First-principles data

Hf-Pd-Co compound HfPdCo [I4mm] | DFT (PBEsol) | average volume per atom 15 Å^3/atom
Ag2Ga2STe3 [P1] | r2SCAN meta-GGA | average volume per atom 28 Å^3/atom
Mg-Ru-Cu compound Mg4RuCu3 [P4/mmm] | DFT (PBEsol) | average volume per atom 15 Å^3/atom
W-Cu compound WCu7 [Fm-3m] | rVV10 | average volume per atom 13 Å^3/atom